First-principles data

formula	symmetry	system	theory	remark	surface energy [J/m2]
RbBiO2	C2/c	(001) surface, 10.1 Å film	DFT (PBEsol)	doubtful: it includes the strain energy of another functional's geometry	0.37
monoclinic RbKRe4As4 (010) surface	C2/m	thickness t = 4.0 Å	DFT-LDA	-	1.37
heazlewoodite (Ni3S2)	-	(0001)-oriented surface, thickness t = 9.5 Å	DFT (PBE)	-	1.23
orthorhombic Ti2CrN3 (001) surface	Immm	thickness t = 17.5 Å	r2SCAN meta-GGA	doubtful: it includes the strain energy of another functional's geometry	2.74